Calculated properties

| Crystal | System | Method | Remark | Core-level O 1s binding-energy shift (relative to O bonded to H and C in gaseous CF3COOH, after adding the adsorbate-free surface's work function) [eV] |
|---|---|---|---|---|
| Ru(0001), with a quarter layer of O in hcp hollows (2×2) | O atom (bonded to H and C; donating an H bond to O) of intact adsorbed CF3COOH, coverage 0.99 per nm² | RPBE ΔSCF on r2SCAN+rVV10 geometries | not checked against measurements | -2.98 |